compound	case	functional	remark	result
non-crystalline Al2O3 with 7.2 surface OH groups per square nanometer	reaction Mo(CO)6 → Mo(CO)5* + CO at a full inhibitor layer of isopropanol (bound by iPrOH + OH* → C3H7O* + H2O; 3.6 per nm²), less one molecule per cell,, 1.11 nm² cell, gas at 10 Pa	transition-state theory on optB88-vdW//r2SCAN+rVV10	not checked against measurements; one patch of a glass that a learned potential made; the slab has a lower form; with estimated vibrations	log10 of the net rate per site in s⁻¹, ignoring competing reactions (150 °C) -10.3; log10 of the net rate per site in s⁻¹, ignoring competing reactions (250 °C) -8.3; log10 of the net rate per site in s⁻¹, ignoring competing reactions (350 °C) -7.0
H2/MoSi2(10-11) (hexagonal phase, Si termination)	-	r2SCAN+rVV10//rev-vdW-DF2	the same calculation in rev-vdW-DF2 missed its lab check on binding energies	harmonic free energy of adsorption at 10 Pa (200 °C) 0.62 eV; harmonic free energy of adsorption at 10 Pa (300 °C) 0.75 eV; harmonic free energy of adsorption at 10 Pa (400 °C) 0.88 eV